Calculated properties

r²SCAN+rVV10 run on Mo3Te3Br (space group R-3, rhombohedral) finished: density = 6.88 g/cm³, energy above competing phases = 7 meV/atom, cohesive energy = 4.24 eV/atom
r²SCAN+rVV10 run on TaFe2RbS4 (space group Cm, monoclinic) finished: volume = 27.6 Å³ per atom